First-principles data

Co5GeSi4 in P4/m was studied in PBEsol, where its volume per atom equals 11 Å³/atom.
A neutral vacant Hf site (next to 9 Ag and 1 Pd) in Hf2PdAg3 in P4mm (24-atom cell) was studied in optB88-vdW, where its D(E) averaged from about 0.4 eV below to about 0.4 eV above E_F equals 0.463 states/eV per atom.